{"formula": "β-Si3N4(0001) with a mixed termination of 6.0 NH2 nm⁻² and 6.0 NH nm⁻²", "case": "etch step (*N)2(*NH)ZrF + H2O(g) → (*N)2ZrF(OH)···*NH2 (H2O adding across the Zr-N back bond (to *NH); Zr in place of the reacting Si atom; the site also has a dative bond to *NH), 1.50 nm² cell", "xc": "r²SCAN+rVV10", "length of the new Zr-O bond in the product [Å]": 2.07, "length of the new N-H bond in the product [Å]": 1.02}
{"formula": "amorphous SiO2 surface with an OH density of 4.1 nm⁻²", "case": "reaction O-H* + (O)2Zr(NMe2)2* → (O)3Zr(NMe2)* + HNMe2 (later ligand exchange; following O-H* + Zr(NMe2)4 → O-Zr(NMe2)3* + HNMe2 and then O-H* + O-Zr(NMe2)3* → (O)2Zr(NMe2)2* + HNMe2; the grafted Zr is bonded to two O of the surface), 1.45 nm² cell", "xc": "r²SCAN+rVV10", "remark": "may be largely strain; one patch of a glass that a learned potential made", "length of the new Zr-O bond in the product [Å]": 2.00}
{"formula": "hydroxylated monoclinic ZrO2(-111) surface with a bridging OH density of 4.5 nm⁻²", "case": "reaction O-Zr(NMe2)3* + H2O → O-Zr(NMe2)2(OH)* + HNMe2 (co-reactant's ligand exchange; following O-H* + Zr(NMe2)4 → O-Zr(NMe2)3* + HNMe2; the grafted Zr is bonded to two O of the surface), 1.33 nm² cell", "xc": "r²SCAN+rVV10", "length of the new Zr-O bond in the product [Å]": 1.96}